DFT results

crystal & space group & theory & calculated band gap [eV] \\
\hline
hexagonal ScAl3C3 & P63/mmc, No. 194 & GW (G₀W₀@HSE06) & 0.88 \\